Calculated properties

| Crystal | Symmetry | Functional | Formation enthalpy [eV/atom] |
|---|---|---|---|
| tetragonal Cd₂SiS₄ | I-42m | HSE06 | -0.77 |
| monoclinic Mg₂In₇ | C2/m | r²SCAN | -0.06 |
| Sn3Te4 | Cmmm | r²SCAN | -0.21 |
| monoclinic Y₆As₅S | C2/m | r²SCAN | -1.93 |
| LiMn2Ni9 | P4/mmm | r²SCAN | -0.10 |
| tetragonal K₂Ga₃ | I4/mmm | r²SCAN | -0.23 |
| orthorhombic ScVO₃ | Ibca | r²SCAN | -3.23 |
| rhombohedral LiSc₃Cu₈ | R3m | r²SCAN | -0.19 |
| orthorhombic Ca₃CrN₃ | Cmcm | r²SCAN | -1.09 |
| tetragonal MgSnAs₂ | P-4m2 | r²SCAN+rVV10 | -0.38 |
| orthorhombic Li₂LaAu | Pmmn | r²SCAN | -0.44 |
| brownmillerite Sr₂ScGaO₅ | - | r²SCAN+rVV10 | -3.13 |
| tetragonal HgCd₄Te₅ | I-4 | r²SCAN+rVV10 | -0.44 |
| C14 TiZn₂ | - | r²SCAN | -0.29 |
| monoclinic AgZn₂GaSe₄ | Cm | r²SCAN+rVV10 | -0.62 |
| γ-Nb₄N₃ | I4/mmm | r²SCAN+rVV10 | -1.20 |